When Y₈Au₄MgInGa₂ (space group P2/m, no. 10) is calculated with PET-MAD-S 1.6 (machine-learned potential) (remark: doubtful), the mixing energy relative to Y₄Au₂InGa and Y₄Au₂MgGa in the R-3m structure is -3.789 meV atom⁻¹.